HSE06-D3(BJ) on r2SCAN+rVV10 geometries gives one CO molecule on free-standing monolayer h-BN with a four-atom hole (one N and its three neighbours) whose 6 rim atoms are replaced by O (remark: r2SCAN+rVV10 missed its lab check on the few such cases measured; partly strain, at r2SCAN+rVV10's lattice constant) an energy relative to the free gas (at the transition state for passing through) of 0.70 eV and a barrier to pass through the sheet from its physisorption well of 0.86 eV.